First-principles data

Calculations on V2Te9 (space group C2/c) with r²SCAN+D3(BJ) yield a cell length a of 11.30 Å, a unit-cell parameter b of 13.54 Å and a lattice parameter c of 8.908 Å. Calculations on a (001)-oriented surface of VAlO3 (space group P21/m) (14.0 Å film) with r2SCAN (remark: not the ground state) yield an E_vac − E_VBM of 5.91 eV. With PBEsol, we obtain for the neutral point defect Ir_Co (site 3 of 5) in IrCo14Pt (space group P4/mmm) (32-atom cell) a mean density of states in a window of roughly ±0.4 eV centred on EF of 1.248 states/eV per atom, an electron spin polarization in an energy window around EF of -39.16 %, a net μ_spin per cell of 45.04 Bohr magnetons and a maximum local spin moment of 1.752 Bohr magnetons. Calculations on a (110)-oriented surface of Ta5Fe (space group P4/mmm) (6.7 Å film) with r2SCAN (remark: doubtful: it includes the strain energy of another functional's geometry) yield a surface energy per unit area of 2.65 J m-2. With PBEsol, we obtain for La2Ir6Zn (space group P-3m1) an average volume per atom of 18.0 A^3/atom. With EAM (force field), we obtain for a (110)-oriented surface of TaPt (space group Cmcm) (10.8 Å film) a surface energy per unit area of 2.10 J m-2. With r²SCAN+D3(BJ), we obtain for the neutral point defect V_Se (6-fold site) in Sb3Se4 (space group R-3m) (49-atom cell, Se-rich) a defect formation enthalpy ΔHf of -1.13 eV. Calculations on Cu2In2SiGeSe8 (space group C2) with PBEsol yield a formation energy from the elements of -0.38 eV per atom. Calculations on the point defect In_Cd (site 2 of 4) in MgCd4S2Se3 (space group Cm) (1 in 12) with r²SCAN+D3(BJ)-ATM yield a calculated largest energy gap near the Fermi level of 1.065 eV and a calculated electronic gap between occupied and empty levels of 0.000 eV. With HSE06, we obtain for ordered Cs0.8K0.2H (space group R-3m) a calculated min. direct gap of 3.358 eV. Calculations on a neutral Sb vacancy (site 4 of 4) in GaAl3Sb4 (space group Cc) (32-atom cell, from the pure elements) with PBEsol yield a defect formation enthalpy ΔHf of 3.18 eV. With PET-OMAD-S (machine-learned potential), we obtain for Au6Zn8Ga (space group R-3) a wavenumber of the lowest-lying optical phonon at the Brillouin zone centre (negative if imaginary) of 31.08 cm⁻¹. With PET-OMat-S (machine-learned potential), we obtain for the point defect Au_Ni in Hf2ZrNi (space group P4/mmm) (1 in 8) an energy of substitution of 0.00 eV. Calculations on a sheet of AgNCO (space group P21/m) (3 layers) with HISS yield a calculated E_gap of 4.69 eV. With r2SCAN, we obtain for the (11-20) surface of Cd2HgO3 (space group R-3m) (5.1 Å film) a surface energy per unit area of 0.79 J m-2. Calculations on the (001) surface of Zr2TiRh3 (space group Immm) (14.6 Å film) with HSE06 yield an electron work function of 3.99 eV.